compound & symmetry & case & method & distance from Cu to its nearest atom (at the core, charge 0) [Å] & Löwdin charge of Cu (at the core, charge 0) [e] & Hirshfeld moment of Cu (at the core, charge 0) [μB] & distance of its best site from the core's centre (charge 0) [Å] & excess Voronoi volume of its best site in the clean core (charge 0) [%] \\
\hline
ZnO (zinc oxide) & P6$_3$mc & Cu substituting for Zn at a c-type threading screw dislocation (TSD), b = [0001], line direction [0001], lowest-energy core found, one defect every 10.4 Å along the line & r2SCAN meta-GGA & 1.94 & 1.11 & 0.59 & 1.6 & 3.2 \\